First-principles data

| compound | symmetry | system | method | remark | result |
|---|---|---|---|---|---|
| GaN | - | Ca–H defect pair ($\mathrm{Ca_{Ga}}$–$\mathrm{H_{i}}$), most stable geometry for each charge state | DD-r2SCAN | not checked against measurements | E(+1/0) - E$_{VBM}$ 0.33 eV; pressure derivative of the (+1/0) level position above the valence-band maximum -6 meV/GPa; linear pressure coefficient of E$_{CBM}$ − ε(+1/0) 43 meV/GPa |
| ordered Mg$_{0.125}$Zn$_{0.875}$Se | F-43m | Nb-on-Mg substitution, chemically ordered alloy, elemental reservoirs (Δμ$_i$ = 0 for all species) | r2SCAN with HSE06 band edges | not checked against measurements | defect formation energy at mid-gap 2.52 eV; most stable charge state with the Fermi level at midgap 1 e |
| luzonite Ga3AlAs4 | P-43m | Se on As's site, an ordered alloy, with the pure elements as reservoirs | r2SCAN with HSE06 band edges | not checked against measurements | defect formation energy at mid-gap -0.14 eV; most stable charge state with the Fermi level at midgap 1 e |
| ordered Hf$_{0.5}$Zr$_{0.5}$O$_2$ | Pc | Ga–W defect pair ($\mathrm{Ga_{Hf}}$–$\mathrm{W_{Hf}}$), ordered alloy, ground-state structure in each charge state | r2SCAN | not checked against measurements | E(+1/0) - E$_{VBM}$ 2.71 eV; pressure derivative of the (+1/0) level position above the valence-band maximum 4 meV/GPa; linear pressure coefficient of E$_{CBM}$ − ε(+1/0) 9 meV/GPa |
| β-ZrF4(100) with one added ZrF4 unit | - | ligand transfer F* + AlCl(CH3)2 → Cl* + AlF(CH3)2, which hands Cl to the added Zr atom (originally bonded to 6 F), 1.54 nm² cell | rev-vdW-DF2//r2SCAN+rVV10 | not checked against measurements | adsorption energy before reaction (negative if bound) -1.36 eV; energy change of reaction, separated reactants to products after desorption 0.14 eV; ΔE from separated reactants to adsorbed products, prior to desorption -1.46 eV; desorption energy of the volatile product 1.59 eV |
| CCHCHCHCC* decomposition to CCHCHCHC* + C* on Si-terminated TiSi (210) (axes ordered b < c < a) | - | - | optB88-vdW//rev-vdW-DF2 | the same calculation in rev-vdW-DF2 missed its lab check | activation energy from the adsorbed reactant 1.21 eV |
| Zn diffusion along the Σ3(111)[1-10] symmetric tilt GB in fcc Rh | - | - | PBEsol | the same calculation in r2SCAN missed its lab check | Q ∥ [1-10] (incl. any defect formation) 3.50 eV; Q ∥ [11-2] (incl. any defect formation) 3.50 eV; activation energy in the easiest direction minus the bulk value -0.31 eV; lowest grain-boundary diffusion activation energy relative to bulk, including the segregation energy -0.42 eV |
| ZnO | - | Se-on-O substitution, net spin moment: 0 μB for charge +2, 1 μB for charge +1 | HISS | one vibration describes it poorly; from an extrapolated curve; such barriers missed their lab check, and real ones can be far lower | height of the crossing point above the initial-state minimum in the configuration coordinate diagram, electron capture at q = +2 0.00 eV; non-radiative electron-capture barrier by Marcus theory, starting from charge state +2 0.02 eV; E$_b$ (Marcus), hole capture, q = +1 0.26 eV |
| Sb$_2$Te$_3$ | - | knocked-on tellurium atom, tetradymite structure, primary knock-on with 6 Sb bonds, 140 atoms at 0 K, r2SCAN+rVV10 cell, initial momentum along [0.66 -1 0.34 -0.02], 48° from the nearest bonded neighbour, 0.9 Å impact parameter on the Te atom 4.2 Å ahead, recoil energy 15.7 eV, single run | r2SCAN molecular dynamics | - | displacement of the primary knock-on atom from its lattice site at 77.6 fs 2.71 Å; displacement of the primary knock-on atom from its lattice site at 120.57 fs 3.16 Å; displacement of the primary knock-on atom from its lattice site at 178.52 fs 3.22 Å; displacement of the primary knock-on atom from its lattice site at 261.02 fs 3.18 Å; displacement of the primary knock-on atom from its lattice site at 396.02 fs 3.30 Å; displacement of the primary knock-on atom from its lattice site at 591.02 fs 3.04 Å |
| bare RuAl(110) | - | ordered monolayer of the alcohol C8H18O (R-OH → RO* + ½ H2, R = octyl), 3.19 molecules per nm², 2 per cell | rev-vdW-DF2 | this kind of calculation missed its lab check; r2SCAN+rVV10's magnetism here may be an artefact; such changes were mostly too negative | change in work function after coating (Δφ) -1.53 eV |
| GaAs | - | Ga–Ga defect pair ($\mathrm{Ga_{As}}$–$\mathrm{Ga_{As}}$), q = 0, S = 1, approx. Cs point group | PBEsol on HSE06 geometries | the ground state is unsure; not a gapped ground state in this method | total net spin on arsenic atoms 0.88 electrons; total net spin on gallium atoms 1.12 electrons |
| (Ge, Ce) co-doped monoclinic ZrO$_2$ (P21/c) with 3.12% Ge and 3.12% Ce on the cation sites | - | fully relaxed, single Zr$_{30}$GeCeO$_{64}$ SQS | r2SCAN+rVV10 | not checked against measurements | average high-frequency dielectric constant ε$_∞$ 4.91 |